First-principles data

[PBEsol] Al1 Ga1 Se3 Sr1 Te1 (Aem2): polycrystalline shear wave velocity = 1.979 km s⁻¹, Debye temperature from elastic wave velocities = 216.6 K
[SevenNet-0 (machine-learned potential)] Zr2TaNb5O12 (P1): polycrystalline shear wave velocity = 2.739 km s⁻¹, Debye temperature from elastic wave velocities = 375.8 K